r2SCAN+rVV10 gives MoCl5 adsorbed on a full inhibitor layer of ethanol (bound by EtOH + OH* → C2H5O* + H2O; 3.4 per nm²) on model native oxide of W: a-WO3, 4.1 OH nm⁻² (A = 1.46 nm² per cell) (remark: one patch of a glass that a learned potential made) a shortest distance from the molecule's Mo to the surface's O of 2.16 Å, a vertical distance of the precursor's Mo above the undisturbed layer's highest heavy atom of -0.1 Å and a net charge of the adsorbed molecule by Bader charge analysis of -0.09 e.

transition-state theory on optB88-vdW//r2SCAN+rVV10 gives tetrakis(dimethylamido)hafnium adsorbed on a full inhibitor layer of aniline (bound by aniline → C6H6N* + ½ H2; 3.4 per nm²), less one molecule per cell, on bare WC(0001), ending in W (0.88 nm² cell, gas at 10 Pa) (remark: not checked against measurements; crowded by its periodic images; the layer has a lower form; with estimated vibrations) a common logarithm of the fraction of sites occupied by the intact molecule at equilibrium at 250 °C, disregarding reactions of -2.9.